Computed values

Formula; Symmetry; System; Method; Remark; Result
Co1 Ga1 Mo1; F4̄3m; -; PBEsol+DMFT; -; "largest lasting moment of a d shell in the paramagnet 0.076 μB; largest instantaneous moment of a d shell 1.784 μB"
TiSbTe; C2/m; neutral Sb vacancy, 30-atom cell; PBEsol+DMFT; -; "largest lasting moment of a d shell in the paramagnet 0.159 μB; largest instantaneous moment of a d shell 1.638 μB"
Cu3Au-type Mn₃Sb; -; (111) face, 6.5 Å thick; PBEsol+DMFT; -; "largest lasting moment of a d shell in the paramagnet 3.497 μB; largest instantaneous moment of a d shell 3.646 μB"
Co1 Hf1 In1 Rh1; I4̄m2; -; PBEsol+DMFT; -; "largest lasting moment of a d shell in the paramagnet 0.725 μB; largest instantaneous moment of a d shell 1.534 μB"
Li2MgCoF6; R3; -; PBEsol+DMFT; -; "largest lasting moment of a d shell in the paramagnet 2.929 μB; largest instantaneous moment of a d shell 2.941 μB"
RuO2; Pa-3; Ir substituting for Ru, 1 in 8; PBEsol+DMFT; -; "largest lasting moment of a d shell in the paramagnet 1.084 μB; largest instantaneous moment of a d shell 1.960 μB"
F6 Ni1 Sn2; P3̄; -; PBEsol+DMFT; -; "largest lasting moment of a d shell in the paramagnet 1.935 μB; largest instantaneous moment of a d shell 1.952 μB"
Al1 Co2 Ru1; -; slab model of the (110) surface, thickness ~8 Å, Ga replacing the outermost Al atoms; PBEsol+DMFT; -; "largest lasting moment of a d shell in the paramagnet 1.025 μB; largest instantaneous moment of a d shell 1.635 μB; mass enhancement of the quasiparticles 2.645"
antiperovskite MgCo₃C; -; -; PBEsol+DMFT; -; "largest lasting moment of a d shell in the paramagnet 0.348 μB; largest instantaneous moment of a d shell 1.423 μB"
Fe1 Mg6 O8 V1; P4/mmm; neutral vanadium on the Mg site (site 1 of 3), 32-site supercell; PBEsol+DMFT; -; "largest lasting moment of a d shell in the paramagnet 3.850 μB; largest instantaneous moment of a d shell 3.871 μB"
YFe4Sn6; I-42m; (001) surface, 9.4 Å film; PBEsol+DMFT; -; "largest lasting moment of a d shell in the paramagnet 1.834 μB; largest instantaneous moment of a d shell 2.360 μB"
Al1 Ni1 S2; I4̄2d; neutral S vacancy, 32-site supercell; PBEsol+DMFT; -; "largest lasting moment of a d shell in the paramagnet 0.948 μB; largest instantaneous moment of a d shell 1.080 μB"
Ni1 P1 Sc1; Pnma; (001) face, 3.5 Å thick; PBEsol+DMFT; -; "largest lasting moment of a d shell in the paramagnet 0.046 μB; largest instantaneous moment of a d shell 0.980 μB; mass enhancement of the quasiparticles 1.079"
Co4 Cu1 Ta1; F4̄3m; -; PBEsol+DMFT; -; "largest lasting moment of a d shell in the paramagnet 0.424 μB; largest instantaneous moment of a d shell 1.494 μB"
B1 Rh2; Pnnm; -; PBEsol+DMFT; -; "largest lasting moment of a d shell in the paramagnet 0.114 μB; largest instantaneous moment of a d shell 1.274 μB; mass enhancement of the quasiparticles 1.203"
Al4 Ir2 Rh1 Ti1; R3̄m; -; PBEsol+DMFT; not the ground state; "largest lasting moment of a d shell in the paramagnet 0.829 μB; largest instantaneous moment of a d shell 1.803 μB"
Cr1 Pd1 Pt2; P4/mmm; Co atom occupying a Cr lattice site, 1/8 substitution; PBEsol+DMFT; -; "largest lasting moment of a d shell in the paramagnet 3.729 μB; largest instantaneous moment of a d shell 3.928 μB"
YMnCo4; F-43m; Re substituting for Mn, 1 in 4; PBEsol+DMFT; -; "largest lasting moment of a d shell in the paramagnet 3.826 μB; largest instantaneous moment of a d shell 3.929 μB"
C2 N2 Nb3 Ta5; P3m1; neutral Nb vacancy (site 2 of 3), 48-site supercell; PBEsol+DMFT; -; "largest lasting moment of a d shell in the paramagnet 0.064 μB; largest instantaneous moment of a d shell 1.683 μB"
filled skutterudite Co₄SnSb₁₂; -; Zn atom occupying a Co lattice site, 1/8 substitution; PBEsol+DMFT; -; "largest lasting moment of a d shell in the paramagnet 0.103 μB; largest instantaneous moment of a d shell 1.336 μB"
B2 VRu; -; In atom occupying a vanadium lattice site, 6.25% In doping; PBEsol+DMFT; -; "largest lasting moment of a d shell in the paramagnet 0.442 μB; largest instantaneous moment of a d shell 1.889 μB"
As1 Co2 Te2; P6₃/mmc; two-dimensional structure, thickness of 3 layers; PBEsol+DMFT; -; "largest lasting moment of a d shell in the paramagnet 0.097 μB; largest instantaneous moment of a d shell 1.351 μB; mass enhancement of the quasiparticles 1.250"
Co3 Mn4; R3̄; Cr atom occupying a Mn lattice site (next to 6 Co and 2 Mn), 1/16 substitution; PBEsol+DMFT; -; "largest lasting moment of a d shell in the paramagnet 3.331 μB; largest instantaneous moment of a d shell 3.542 μB"
Cr5 Ir1; P4/mmm; Au atom occupying an Ir lattice site, 1/4 substitution; PBEsol+DMFT; -; "largest lasting moment of a d shell in the paramagnet 1.324 μB; largest instantaneous moment of a d shell 2.479 μB"
Ni3 Rh1; Pmmn; (001) face, 8.8 Å thick; PBEsol+DMFT; -; "largest lasting moment of a d shell in the paramagnet 0.553 μB; largest instantaneous moment of a d shell 1.245 μB; mass enhancement of the quasiparticles 2.076"
Fe1 Ta2 V1; P4/mmm; Zn atom occupying a Fe lattice site, 1/8 substitution; PBEsol+DMFT; -; "largest lasting moment of a d shell in the paramagnet 0.412 μB; largest instantaneous moment of a d shell 1.842 μB"
PrMnGe; P4/nmm; -; PBEsol+DMFT; -; "largest lasting moment of a d shell in the paramagnet 2.405 μB; largest instantaneous moment of a d shell 2.919 μB"
W2Cr2CN3; P-6m2; -; PBEsol+DMFT; -; "largest lasting moment of a d shell in the paramagnet 0.303 μB; largest instantaneous moment of a d shell 1.931 μB"
As2 Sb2 Ti1 Zr3; P3m1; -; PBEsol+DMFT; -; "largest lasting moment of a d shell in the paramagnet 0.086 μB; largest instantaneous moment of a d shell 1.640 μB"
Ti₂Cr₂AlC₃ MAX phase; -; Hf atom occupying a Ti lattice site, 25% Hf doping; PBEsol+DMFT; -; "largest lasting moment of a d shell in the paramagnet 0.775 μB; largest instantaneous moment of a d shell 2.059 μB"
Cu1 Ni1; Pmma; -; PBEsol+DMFT; -; "largest lasting moment of a d shell in the paramagnet 0.286 μB; largest instantaneous moment of a d shell 0.999 μB; mass enhancement of the quasiparticles 2.022"
Co2 Hf3 Rh1; Cmmm; (010) face, 13.4 Å thick; PBEsol+DMFT; -; "largest lasting moment of a d shell in the paramagnet 0.496 μB; largest instantaneous moment of a d shell 1.487 μB; mass enhancement of the quasiparticles 1.418"